Computed values

Compound, Space group, System, Method, Remark, Result
2H-WSe2, P63/mmc, "interstitial hydrogen (H_i), 2H polytype, at the measured lattice, charge +1, atom: W with 1 H at 1.91 Å and 6 Se at 2.52 to 2.55 Å, 1.9 Å from the defect", PBEsol ΔSCF on r2SCAN geometries, "such values missed their lab check, which had only other elements", core-level W 4f binding-energy shift (relative to the perfect crystal) 0.67 eV
W(001)/o-Hf0.5Zr0.5O2/W(001) heterostructure with excess O at an areal density of 6.0 nm⁻², -, "W atom (bonded to 1 H at 1.97 Å, 2 O at 2.00 to 2.60 Å and 6 W at 2.68 to 3.29 Å; bonded to the added H; in the electrode's outer plane that the polarization points towards) at H on O's site (1.1 Å outside the electrode's outer plane that the polarization points towards) in a stack", PBEsol ΔSCF on r2SCAN geometries, "atoms' shifts narrowly missed their lab check; one small model of the interface; the stack has a lower, rebuilt form; includes a wider rearrangement of the stack", core-level W 4f binding-energy shift (relative to the same atom without the defect) 0.03 eV; initial-state part of the W 4f shift (relative to the same atom without the defect) 0.01 eV; final-state (screening) part of the W 4f shift (relative to the same atom without the defect) 0.02 eV